Calculated properties

compound  space group  system  method  remark  result
CoSi2  Fm-3m  free-standing 3.07 nm thick (111) film, 30 atomic layers, both faces Si-terminated and cut 0.77 Å above the next Co layer, 300 K, current along [10-1], by projection on atomic spheres  r²SCAN  -  G_layer/G_total (ballistic, layer 13 from the top, Si) 0.9 %; G_layer/G_total (ballistic, layer 14 from the top, Co) 7.0 %; G_layer/G_total (ballistic, layer 15 from the top, Si) 1.0 %
RuAl  Pm-3m  free-standing 3.01 nm thick (111) film, 35 atomic layers, both faces Al-terminated, 300 K, current along [10-1], by projection on atomic spheres  r²SCAN  -  G_layer/G_total (ballistic, layer 7 from the top, Al) 0.1 %; G_layer/G_total (ballistic, layer 8 from the top, Ru) 5.6 %; G_layer/G_total (ballistic, layer 9 from the top, Al) 0.2 %; G_layer/G_total (ballistic, layer 10 from the top, Ru) 6.1 %; G_layer/G_total (ballistic, layer 11 from the top, Al) 0.2 %; G_layer/G_total (ballistic, layer 12 from the top, Ru) 5.7 %
CuAl2  I4/mcm  free-standing 0.62 nm diameter [110] nanowire, 18 atoms per repeat, as Al12Cu6, 300 K, current along the wire, by projection on atomic spheres  r²SCAN  magnetic here, unlike the bulk, perhaps spuriously; another spin state competes  relative contribution of under-coordinated atoms to the ballistic conductance 84.0 %
molybdenum disilicide  I4/mmm  freestanding 2.96-nm-thick (101)-oriented thin film, 30 atomic layers, Si termination top and bottom, bulk-truncated d_12(Si–Mo) = 0.99 Å, 300 K, I ∥ [010], site-projected within atomic spheres  r²SCAN  -  G_layer/G_total (ballistic, layer 1 from the top, Si) 3.6 %; G_layer/G_total (ballistic, layer 2 from the top, Mo) 22.4 %; G_layer/G_total (ballistic, layer 3 from the top, Si) 0.9 %; G_layer/G_total (ballistic, layer 4 from the top, Si) 0.9 %; G_layer/G_total (ballistic, layer 5 from the top, Mo) 9.8 %; G_layer/G_total (ballistic, layer 6 from the top, Si) 0.5 %
PtAl  P213  free-standing 2.19 nm thick (100) film, 18 atomic layers, both faces Al/Pt-terminated and cut 0.92 Å above the next Al/Pt layer, 300 K, current along the less conductive in-plane <100> axis, by projection on atomic spheres  r²SCAN  -  ballistic conductance projected onto layer 13 from the top (Al + Pt), normalized to the total 4.5 %; ballistic conductance projected onto layer 14 from the top (Al + Pt), normalized to the total 5.7 %; ballistic conductance projected onto layer 15 from the top (Al + Pt), normalized to the total 7.1 %; ballistic conductance projected onto layer 16 from the top (Al + Pt), normalized to the total 6.8 %; ballistic conductance projected onto layer 17 from the top (Al + Pt), normalized to the total 11.1 %; ballistic conductance projected onto layer 18 from the top (Al + Pt), normalized to the total 10.4 %
tungsten carbide  P-6m2  freestanding 2.41-nm-thick (0001)-oriented thin film, 17-atomic-layer slab, W termination on both surfaces, 300 K, current ∥ [11-20], atomic-sphere projection  r²SCAN  -  G_layer/G_total (ballistic, layer 1 from the top, W) 19.8 %; G_layer/G_total (ballistic, layer 2 from the top, C) 2.3 %; G_layer/G_total (ballistic, layer 3 from the top, W) 7.7 %; G_layer/G_total (ballistic, layer 4 from the top, C) 1.1 %; G_layer/G_total (ballistic, layer 5 from the top, W) 6.7 %; G_layer/G_total (ballistic, layer 6 from the top, C) 1.1 %
TaN  P-6m2  free-standing 1.76 nm thick (11-20) film, 12 atomic layers, 300 K, current along [0001], by projection on atomic spheres  r²SCAN  magnetic here, unlike the bulk, perhaps spuriously  ballistic conductance projected onto layer 1 from the top (Ta + N), normalized to the total 26.5 %; ballistic conductance projected onto layer 2 from the top (Ta + N), normalized to the total 12.5 %; ballistic conductance projected onto layer 3 from the top (Ta + N), normalized to the total 5.0 %; ballistic conductance projected onto layer 4 from the top (Ta + N), normalized to the total 2.4 %; ballistic conductance projected onto layer 5 from the top (Ta + N), normalized to the total 2.2 %; ballistic conductance projected onto layer 6 from the top (Ta + N), normalized to the total 1.3 %
silver  Fm-3m  freestanding 2.37-nm-thick (111)-oriented thin film, 10 atomic layers thick, [10-1] transport at 300 K, states projected onto atom-centered spheres  r²SCAN  -  layer-resolved ballistic conductance fraction (layer 1 from the top) 10.0 %; layer-resolved ballistic conductance fraction (layer 2 from the top) 9.9 %; layer-resolved ballistic conductance fraction (layer 3 from the top) 10.0 %; layer-resolved ballistic conductance fraction (layer 4 from the top) 10.0 %; layer-resolved ballistic conductance fraction (layer 5 from the top) 10.0 %
Os  P63/mmc  free-standing 0.65 nm thick (0001) film, 3 atomic layers, 300 K, current along [11-20], by projection on atomic spheres  r²SCAN  -  layer-resolved ballistic conductance fraction (layer 1 from the top) 38.2 %; layer-resolved ballistic conductance fraction (layer 2 from the top) 23.6 %
TiSi2  Cmcm  free-standing 0.46 nm thick (110) film, 8 atomic layers, both faces Si-terminated and cut 0.40 Å above the next Si layer, 300 K, current along [001], by projection on atomic spheres  r²SCAN  -  G_layer/G_total (ballistic, layer 1 from the top, Si) 5.7 %; G_layer/G_total (ballistic, layer 2 from the top, Si) 4.7 %; G_layer/G_total (ballistic, layer 3 from the top, Si) 7.2 %; G_layer/G_total (ballistic, layer 4 from the top, Ti) 32.5 %
titanium nitride  Fm-3m  freestanding 1.2-nm-thick (110)-oriented thin film, 8 atomic layers thick, [1-10] transport at 300 K, states projected onto atom-centered spheres  r²SCAN  -  ballistic conductance projected onto layer 1 from the top (Ti + N), normalized to the total 17.6 %; ballistic conductance projected onto layer 2 from the top (Ti + N), normalized to the total 10.6 %; ballistic conductance projected onto layer 3 from the top (Ti + N), normalized to the total 9.1 %; ballistic conductance projected onto layer 4 from the top (Ti + N), normalized to the total 12.6 %
IrAl  Pm-3m  free-standing 1.06 nm thick (110) film, 5 atomic layers, with 7.9 N atoms/nm² adsorbed in an ordered layer on the top face, 300 K, current along [001], by projection on atomic spheres  r²SCAN  the adsorbed layer is unstable against desorbing as molecules  ballistic conductance projected onto the N adsorbate, normalized to the total 8.0 %; ballistic conductance projected onto layer 1 from the top (Al + Ir), normalized to the total 26.7 %; ballistic conductance projected onto layer 2 from the top (Al + Ir), normalized to the total 12.2 %; ballistic conductance projected onto layer 3 from the top (Al + Ir), normalized to the total 10.3 %; ballistic conductance projected onto layer 4 from the top (Al + Ir), normalized to the total 16.0 %; ballistic conductance projected onto layer 5 from the top (Al + Ir), normalized to the total 26.8 %
nickel disilicide  Fm-3m  freestanding 1.24-nm-thick (111)-oriented thin film, 12-atomic-layer slab, Si-terminated on both sides, unrelaxed spacing of 0.78 Å to the subsurface Ni layer, ordered Cl adlayer (8 atoms/nm²) on the top surface, T = 300 K, transport along [10-1], projected onto atomic spheres  r²SCAN  -  G_layer/G_total (ballistic, layer 6 from the top, Si) 3.0 %; G_layer/G_total (ballistic, layer 7 from the top, Si) 4.8 %; G_layer/G_total (ballistic, layer 8 from the top, Ni) 12.7 %; G_layer/G_total (ballistic, layer 9 from the top, Si) 3.8 %; G_layer/G_total (ballistic, layer 10 from the top, Si) 3.3 %; G_layer/G_total (ballistic, layer 11 from the top, Ni) 19.9 %
nickel monosilicide  Pnma  freestanding 0.77-nm-thick (100)-oriented thin film, 12-atomic-layer slab, Si-terminated on both sides, unrelaxed spacing of 0.87 Å to the subsurface Ni layer, ordered O adlayer (5.4 atoms/nm²) on the top surface, T = 300 K, transport along [010], projected onto atomic spheres  r²SCAN  -  ballistic conductance projected onto the O adsorbate, normalized to the total 3.0 %; G_layer/G_total (ballistic, layer 1 from the top, Si) 1.5 %; G_layer/G_total (ballistic, layer 2 from the top, Ni) 17.2 %; G_layer/G_total (ballistic, layer 3 from the top, Ni) 10.6 %; G_layer/G_total (ballistic, layer 4 from the top, Si) 4.0 %; G_layer/G_total (ballistic, layer 5 from the top, Si) 2.0 %
Ir  Fm-3m  free-standing 1.11 nm thick (111) film, 5 atomic layers, with 7.8 H atoms/nm² adsorbed in an ordered layer on the top face, 300 K, current along [10-1], by projection on atomic spheres  r²SCAN  -  ballistic conductance projected onto the H adsorbate, normalized to the total 0.1 %; layer-resolved ballistic conductance fraction (layer 1 from the top) 19.5 %; layer-resolved ballistic conductance fraction (layer 2 from the top) 17.7 %; layer-resolved ballistic conductance fraction (layer 3 from the top) 16.9 %; layer-resolved ballistic conductance fraction (layer 4 from the top) 21.4 %; layer-resolved ballistic conductance fraction (layer 5 from the top) 24.5 %
rhodium silicide  P2₁3  freestanding NW (wire axis ∥ [100], D = 0.84 nm), 20 atoms per unit cell, composition Rh₁₀Si₁₀, T = 300 K, transport along the wire axis, projected onto atomic spheres  r²SCAN  -  relative contribution of under-coordinated atoms to the ballistic conductance 87.0 %